zinc-blende CdSe (space group F-43m), Cd on Se's site, in the growth that favours it most
functional: r2SCAN+rVV10 with HSE06 band edges
formation energy for EF in the middle of the band gap: 1.34 eV

AgPdRhO4(001) slab (space group Imma, #74), terminated by Ag over 2 O, from the bulk band edges
functional: DFT-r2SCAN
E_vac − E_CBM: 5.02 eV

orthorhombic Y2TiO5
functional: DFT-r2SCAN
average volume per atom: 13.4 Å³/atom

Ca2Pt3O8 (space group R-3m), (0001) surface, ending in Ca over 3 O
functional: DFT-r2SCAN
displacement of surface calcium atoms away from the middle of the slab: -0.45 Å

2H-tungsten disulfide (space group P63/mmc, #194), point defect Vac_W
functional: DFT-HSE06
(0/-) charge transition level above the VBM: 0.41 eV
(0/-) charge transition level below the CBM: 1.25 eV
(-/2-) charge transition level above the VBM: 1.14 eV
(-/2-) charge transition level below the CBM: 0.51 eV

ScSe0.233As0.767 (space group Fm-3m), random alloy
functional: DFT-r2SCAN
mixing enthalpy: -49.9 meV atom⁻¹
regular-solution interaction parameter: -0.558 eV per shared site
density: 4.90 g cm⁻³
V/V_Vegard − 1: 0.0 %

ordered In0.5Ga1.5O3 (space group Cm, #8), point defect F_O, at (0.99, 0, 0.68), Wyckoff 2a
functional: DFT-HSE06
remark: The perfect crystal gains by a distortion that a defect or a carrier set off in another calculation, so it is probably unstable at 0 K, and these numbers are for the undistorted form
(+/0) charge transition level above the VBM: 3.33 eV
(+/0) charge transition level below the CBM: 0.02 eV

scheelite zirconium germanate, point defect O_i, under the most favorable growth conditions for the defect
functional: r2SCAN with HSE06 band edges
E_f(q = +2, EF = E_VBM): 1.57 eV
E_f(q = +1, EF = E_VBM): 2.35 eV
E_f(q = 0, EF = E_VBM): 3.46 eV
E_f(q = -1, EF = E_VBM): 6.89 eV
E_f(q = -2, EF = E_VBM): 9.10 eV